| compound | case | method | remark | Φn(top interface) − Φn(stoichiometric top interface) [eV] |
|---|---|---|---|---|
| a shorted capacitor of polar (Pca21) Hf0.5Zr0.5O2 (001) between Ti-ended TiN(111) electrodes | 8 cation planes thick, ordered alloy, rock-salt TiN strained to fit the film, abrupt single-domain model, polarization counted from cubic fluorite, with Zr in place of all the outermost cations at its top interface, polarized toward the top interface | r2SCAN+rVV10 | not checked against measurements; electrons in the film probably pin an interface's barrier; the reference film became distorted at an interface | -0.05 |
| a shorted capacitor of polar (Pca21) Hf0.5Zr0.5O2 (001) between O-ended RuO2(100) electrodes | 8 cation planes thick, ordered alloy, rutile RuO2 strained to fit the film, abrupt single-domain model, polarization counted from cubic fluorite, with 1/2 N added for each outermost cation at its top interface, polarized away from the top interface | r2SCAN+rVV10 | not checked against measurements; sensitive to spin; sensitive to spin in the reference capacitor; the reference film became distorted at an interface | -0.33 |
| capacitor at V = 0 (film: wurtzite Al0.67Sc0.33N (0001), both electrodes: TiN (111) with Ti termination) | 8 cation planes thick, ordered alloy with zigzag chains of the rarer cation, rock-salt TiN strained to fit the film, single domain, with Mg in place of all the outermost cations at its top interface, polarized toward the top interface | r2SCAN+rVV10 | not checked against measurements; the electrode is strained by up to 5.6%; an interface reacted | -0.54 |
| a shorted capacitor of polar (Pca21) ZrO2 (001) between W(110) electrodes | 8 cation planes thick, bcc W strained to fit the film, abrupt single-domain model, polarization counted from cubic fluorite, with 1/2 H added for each outermost cation at its top interface, polarized toward the top interface | r2SCAN+rVV10 | not checked against measurements | -0.21 |
| a shorted capacitor of polar (Pca21) Hf0.5Zr0.5O2 (001) between Mo(110) electrodes | 8 cation planes thick, ordered alloy, bcc Mo strained to fit the film, abrupt single-domain model, polarization counted from cubic fluorite, with La in place of all the outermost cations and 1/2 O removed for each outermost cation at its top interface, polarized away from the top interface | RPBE on r2SCAN+rVV10 geometries | not checked against measurements | 0.68 |
| a shorted capacitor of polar (Pca21) Hf0.5Zr0.5O2 (001) between Si-ended CoSi2(001) electrodes | 8 cation planes thick, ordered alloy, fluorite-type CoSi2 strained to fit the film, abrupt single-domain model, polarization counted from cubic fluorite, with 1 O removed for each outermost cation at its top interface, polarized away from the top interface | TASK on r2SCAN+rVV10 geometries | not checked against measurements; the electrode is strained by up to 5.1% | -0.04 |
| wurtzite Al0.67Sc0.33N(0001) film sandwiched between two Mo(110) electrodes under short-circuit boundary conditions | 8 cation planes thick, ordered alloy with zigzag chains of the rarer cation, bcc Mo strained to fit the film, single domain, with Si in place of all the outermost cations at its top interface, polarized toward the top interface | PBEsol on r2SCAN+rVV10 geometries | not checked against measurements | 0.55 |
| a shorted capacitor of polar (Pca21) Hf0.5Zr0.5O2 (111) between Pt(111) electrodes | 6 cation planes thick, ordered alloy, fcc Pt strained to fit the film, abrupt single-domain model, polarization counted from cubic fluorite, with 1/2 N added for each outermost cation at its top interface, polarized toward the top interface | RPBE on r2SCAN+rVV10 geometries | not checked against measurements; an electrode reconstructed; an electrode reconstructed in the reference capacitor | -0.28 |